Calculated properties

HSE06 on r2SCAN geometries gives an O atom (bonded to 2 In and 1 Ga at 1.82 to 2.31 Å) in low-density a-InGaZnO4 model with ρ = 4.75 g·cm⁻³ (defect-free, quenched sample 1) (remark: such values missed their lab check; a learned potential made the glass) a C_Q (e²qQ/h) of ¹⁷O of 5.00 MHz.